Calculated properties

HSE06 on r2SCAN geometries gives an O atom (bonded to 1 In and 3 Zn; 3.40 Å from the defect) at interstitial H (charge -1; as a hydroxyl; nearest metals Zn at 2.4 Å, Zn at 2.5 Å, Zn at 2.5 Å, Zn at 2.5 Å and In at 3.1 Å) in amorphous In-Zn oxide (In:Zn = 1:2) (remark: such values missed their lab check; a learned potential made the glass; it may ionize in a larger cell; metals trap two of the electrons, and in HSE06 such forms are almost never as stable as charge +1; includes a lasting rearrangement of the glass) a ¹⁷O quadrupole coupling C_Q (eQV_zz/h) of 1.90 MHz.
HSE06 on r2SCAN geometries gives an O atom (bonded to 2 In and 2 Zn; 3.09 Å from the defect) at an O vacancy (charge +2; the missing O was bonded to 1 In and 3 Zn; nearest metals Zn at 1.9 Å, Zn at 2.1 Å, In at 2.5 Å, Zn at 2.6 Å and Zn at 3.1 Å) in amorphous In-Ga-Zn-O (In:Ga:Zn = 2:1:3) (remark: such values missed their lab check; a learned potential made the glass) a ¹⁷O quadrupole coupling C_Q (eQV_zz/h) of -1.71 MHz.
LAK on r2SCAN geometries predicts that an O atom (bonded to 1 In, 1 Ga and 1 Zn; 3.05 Å from the defect) at interstitial H (charge -1; as a hydroxyl; nearest metals Zn at 2.4 Å, In at 2.5 Å, Zn at 2.6 Å, Zn at 3.0 Å and In at 3.0 Å) in amorphous In-Ga-Zn-O (In:Ga:Zn = 2:1:2) (remark: such values missed their lab check; a learned potential made the glass; it may ionize in a larger cell; metals trap two of the electrons, and in HSE06 such forms are almost never as stable as charge +1; includes a lasting rearrangement of the glass) has a ¹⁷O quadrupole coupling C_Q (eQV_zz/h) of 4.84 MHz.
LAK on r2SCAN geometries predicts that an O atom (bonded to 1 In and 2 Ga; 2.63 Å from the defect) at an O vacancy holding one H (charge -1; as H on metal; the missing O was bonded to 1 In, 1 Ga and 1 Zn; nearest metals Ga at 1.5 Å, In at 1.8 Å, Zn at 2.3 Å, In at 3.4 Å and Ga at 3.6 Å) in amorphous In-Ga-Zn-O (In:Ga:Zn = 1:4:1) (remark: such values missed their lab check; a learned potential made the glass; metals trap two of the electrons, and in HSE06 such forms are almost never as stable as charge +1) has a ¹⁷O quadrupole coupling C_Q (eQV_zz/h) of 4.34 MHz.
LAK on r2SCAN geometries predicts that an O atom (bonded to 2 In, 1 Ga and 1 Zn; 2.91 Å from the defect) at an O vacancy with one H 2.2 Å away (charge -1; as H on metal; the missing O was bonded to 2 Ga and 1 Zn; the metals nearest to the vacant site are Ga at 1.6 Å, Ga at 1.6 Å, Zn at 2.1 Å, Ga at 3.2 Å and Zn at 3.4 Å) in InGaZnO4 (amorphous, quench rate = 3 K/ps) (remark: such values missed their lab check; a learned potential made the glass; metals trap two of the electrons, and in HSE06 such forms are almost never as stable as charge +1; the sign means little, as η is near 1) has a ¹⁷O quadrupole coupling C_Q (eQV_zz/h) of 2.28 MHz.
LAK on r2SCAN geometries gives an O atom (bonded to 3 In and 1 Ga; 3.16 Å from the defect) at an O vacancy (charge +2; the missing O was bonded to 2 In and 1 Ga; nearest metals In at 2.3 Å, In at 2.4 Å, Ga at 3.3 Å, In at 3.4 Å and In at 3.6 Å) in a-In-Ga-O (cation ratio In:Ga = 1:1) (remark: such values missed their lab check; a learned potential made the glass) a ¹⁷O quadrupole coupling C_Q (eQV_zz/h) of -1.22 MHz.
HSE06 on r2SCAN geometries predicts that an O atom (bonded to 3 In and 1 Ga; 3.78 Å from the defect) at an O vacancy with one H 3.6 Å away (charge -1; as H on metal; the missing O was bonded to 2 In and 1 Zn; the metals nearest to the vacant site are In at 1.6 Å, In at 2.1 Å, In at 2.2 Å, Zn at 2.6 Å and Zn at 3.1 Å) in amorphous In-Ga-Zn-O (In:Ga:Zn = 3:1:1) (remark: such values missed their lab check; a learned potential made the glass; it may ionize in a larger cell; metals trap two of the electrons, and in HSE06 such forms are almost never as stable as charge +1; the sign means little, as η is near 1) has a ¹⁷O quadrupole coupling C_Q (eQV_zz/h) of -2.69 MHz.
HSE06 on r2SCAN geometries predicts that an O atom (bonded to 3 Ga; 2.55 Å from the defect) at interstitial H (charge -1; as a hydroxyl; nearest metals Ga at 2.4 Å, Zn at 2.6 Å, In at 2.8 Å, Ga at 3.0 Å and Ga at 3.1 Å) in amorphous In-Ga-Zn-O (In:Ga:Zn = 2:3:1) (remark: such values missed their lab check; a learned potential made the glass; metals trap two of the electrons, and in HSE06 such forms are almost never as stable as charge +1; includes a lasting rearrangement of the glass; the sign means little, as η is near 1) has a ¹⁷O quadrupole coupling C_Q (eQV_zz/h) of 5.75 MHz.
HSE06 on r2SCAN geometries predicts that an O atom (bonded to 3 Ga; 3.73 Å from the defect) at an O vacancy with one H 2.2 Å away (charge -1; as H on metal; the missing O was bonded to 3 Ga; the metals nearest to the vacant site are Ga at 1.5 Å, Ga at 1.6 Å, Ga at 2.2 Å, In at 3.2 Å and Ga at 3.4 Å) in a-In-Ga-O (cation ratio In:Ga = 1:5) (remark: such values missed their lab check; a learned potential made the glass; metals trap two of the electrons, and in HSE06 such forms are almost never as stable as charge +1) has a ¹⁷O quadrupole coupling C_Q (eQV_zz/h) of -4.16 MHz.
HSE06 on r2SCAN geometries predicts that an O atom (bonded to 1 In, 1 Ga and 1 Zn; 2.19 Å from the defect) at interstitial H (charge +1; as a hydroxyl; nearest metals Ga at 2.5 Å, Ga at 2.5 Å, Zn at 2.9 Å, In at 3.0 Å and In at 3.9 Å) in amorphous In-Ga-Zn-O (In:Ga:Zn = 1:2:1) (remark: such values missed their lab check; a learned potential made the glass) has a ¹⁷O quadrupole coupling C_Q (eQV_zz/h) of 4.53 MHz.
HSE06 on r2SCAN geometries predicts that an O atom (neighbours Ga at 1.80 Å (which has 4 O), Zn at 1.90 Å (4 O), Zn at 1.98 Å (4 O); 3.23 Å from the defect) at an O vacancy holding one H (charge +1; as H on metal; the missing O was bonded to 2 Ga and 1 Zn; nearest metals Ga at 2.1 Å, Zn at 2.3 Å, Ga at 2.4 Å, Ga at 3.0 Å and Zn at 3.2 Å) in a-Ga-Zn-O (cation ratio Ga:Zn = 1:2) (remark: such values missed their lab check; a learned potential made the glass; includes a lasting rearrangement of the glass) has a ¹⁷O quadrupole coupling C_Q (eQV_zz/h) of 3.56 MHz and a η (EFG) of 0.54.
HSE06 on r2SCAN geometries gives an O atom (bonded to 2 In and 2 Zn; 2.40 Å from the defect) at an O vacancy (charge +2; the missing O was bonded to 3 In and 1 Zn; nearest metals Zn at 2.2 Å, In at 2.4 Å, In at 2.5 Å, In at 2.6 Å and In at 3.0 Å) in amorphous In-Ga-Zn-O (In:Ga:Zn = 5:1:3) (remark: such values missed their lab check; a learned potential made the glass) a ¹⁷O quadrupole coupling C_Q (eQV_zz/h) of -1.88 MHz.